Calculated properties

r²SCAN run on Hf₈Ni₄AsP₃ in Cm finished: P–neighbour distance averaged over the 2 closest atoms = 2.293 Å, As–neighbour distance averaged over the 2 closest atoms = 2.369 Å
HSE06 run on Ba₂HgAsP in Cmc2₁ finished: P–neighbour distance averaged over the 2 closest atoms = 2.660 Å
HSE06 run on Rb₄K₄Ag₄AsP₃ in Cm finished: P–neighbour distance averaged over the 2 closest atoms = 2.452 Å, As–neighbour distance averaged over the 2 closest atoms = 2.544 Å